* low-density non-crystalline InGaZnO4 (mass density 5.24 g/cm³), Ga atom (bonded to 4 O; 3.07 Å from the defect) at an O vacancy (charge +2; the missing O was bonded to 2 Ga and 1 Zn; nearest metals Zn at 2.8 Å, Ga at 3.0 Å, Ga at 3.1 Å, Ga at 3.1 Å and Zn at 3.1 Å): r2SCAN meta-GGA (remark: such values missed their lab check; a learned potential made the glass; includes a lasting rearrangement of the glass) quadrupole coupling C_Q of ⁷¹Ga 22.4 MHz, field-gradient asymmetry η 0.38